Simulation summary

When Fr3H2F (space group Immm) is calculated with r2SCAN+rVV10, the me*[100] is 0.45 mₑ, the electron mass parallel to the b-axis is 0.57 mₑ and the electron m* (∥ c) is 1.6 mₑ.

When C20H15Br2NO (space group P-1, No. 2) is calculated with r2SCAN+rVV10, the electron effective mass me* at 3° to [1−10] is 2.7 mₑ, the electron effective mass me* at 10° to [11−1] is 12 mₑ and the electron effective mass me* at 5° to [111] is 18 mₑ.

We ran r2SCAN+rVV10 on AgPuBr4 (space group C2/m) and found that its me*[100] is 48 mₑ.

We ran r2SCAN+U on CoSb2O6 (space group P-31m) and found that its effective mass of conduction electrons within the a–b plane is 0.29 mₑ and its electron m* (∥ c) is 0.35 mₑ.

When Li6Ti2O7 (space group P-1, No. 2) is calculated with r2SCAN meta-GGA, the conduction-band effective mass 5° off the ac-plane normal is 1.6 mₑ, the electron mass 5° off the a-axis is 3.1 mₑ and the effective mass of electrons at an angle of 3° to the normal of the ab plane is 32 mₑ.

When LiAsTeO6 (space group P-31c) is calculated with r2SCAN meta-GGA, the effective mass of conduction electrons within the a–b plane is 0.42 mₑ and the electron m* (∥ c) is 0.77 mₑ.

We ran r2SCAN meta-GGA on AsP2O7 (space group P1, No. 1) and found that its effective electron mass along a direction 10° from [010] is 3.4 mₑ, its electron effective mass me* at 25° to [10−1] is 4.8 mₑ and its electron effective mass me* at 17° to [101] is 7.0 mₑ.

We ran r2SCAN meta-GGA on LiCa3Si2N5 (space group C2/c) and found that its electron mass 20° off the a-axis is 0.65 mₑ, its electron effective mass me* at 5° to [101] is 0.84 mₑ and its electron mass parallel to the b-axis is 7.5 mₑ.

We ran r2SCAN meta-GGA on Li2AgPtCl8 (space group P-1) and found that its [1−10]-direction electron mass is 0.44 mₑ and its electron m* (∥ c) is 24 mₑ.

We ran r2SCAN+rVV10 on Li2AgOsCl8 (space group P-1, No. 2) and found that its electron effective mass me* at 5° to [1−10] is 3.7 mₑ and its electron effective mass me* at 7° to [01−1] is 11 mₑ.

When NaAuI6 (space group P-1, No. 2) is calculated with r2SCAN+rVV10, the electron effective mass me* at 30° to [111] is 1.1 mₑ, the electron effective mass me* at 21° to [10−1] is 2.8 mₑ and the electron effective mass me* at 11° to [1−11] is 5.6 mₑ.

We ran r2SCAN+U on NiPtF6 (space group R-3) and found that its effective mass of conduction electrons within the a–b plane is 5.6 mₑ and its electron m* (∥ c) is 3.4 mₑ.

We ran r2SCAN+U on Rb3CeNb2O8 (space group P-3m1, No. 164) and found that its effective mass of conduction electrons within the a–b plane is 1.4 mₑ and its electron m* (∥ c) is 2.8 mₑ.

When ZnMnO3 (space group Pnma, No. 62) is calculated with r2SCAN+U, the electron mass parallel to the b-axis is 1.3 mₑ, the me*[100] is 3.1 mₑ and the electron m* (∥ c) is 8.3 mₑ.

We ran r2SCAN+U on Li4NiSeO6 (space group C2) and found that its electron effective mass me* at 4° to [101] is 0.62 mₑ, its electron mass parallel to the b-axis is 0.86 mₑ and its electron effective mass me* at 4° to [10−1] is 1.2 mₑ.

When CuFeSe2 (space group P-42m) is calculated with r2SCAN meta-GGA, the effective mass of conduction electrons within the a–b plane is 2.4 mₑ and the electron m* (∥ c) is 8.1 mₑ.